First-principles data

With LDA, we obtain for Cd2MnS3 in #186 (remark: not the ground state) a net magnetic moment of 0.83 μB per atom. With HISS, we obtain for NaIrS2 in #164 a bulk modulus of 85 GPa. Calculations on Sc2PBi in #194 (+1.5% biaxial strain in the (11-20) plane) with HISS yield a volume of 22.9 Å³ per atom. Calculations on NiPtO3 in #148 with r²SCAN yield a formation energy of -0.84 eV per atom. With LDA (VWN), we obtain for VRhGe in #216 (remark: doubtful: the gap is so narrow that the bands may be inverted) a mean electron effective mass of 0.31 electron masses. With PET-MAD-S 1.6 (machine-learned potential), we obtain for Cd2Sn2AsBiSb2 in #5 (on the lattice of Zn2Sn2AsBiSb2) (remark: without LO-TO splitting) a highest zone-center phonon frequency of 235 cm⁻¹. With PET-OMAD-S (machine-learned potential), we obtain for ordered Cd0.75Zn0.25O in #6 (+1.8% shear strain between [001] and [010]) an energy relative to the unstrained cell of 0.248 meV/atom and a shear stress of 0.294 GPa. With TM, we obtain for CaSn2Te3 in #164 a formation energy of -0.74 eV per atom. With HSE06, we obtain for La2AsS in #123 a formation energy of -2.12 eV per atom. With MEAM (force field), we obtain for VPd3 in Pm-3m (+0.8% biaxial strain in the (111) plane) (remark: not the ground state) an energy relative to the unstrained cell of 1.957 meV/atom and a mean in-plane stress, positive in tension of 2.638 GPa. Calculations on ordered In0.5Ga0.5Te in #123 (at 1.5 GPa) with AM05 yield a volume of 26.4 Å³ per atom. Calculations on La2CoIrGe2 in #115 with PBEsol yield a volume of 20.6 Å³ per atom.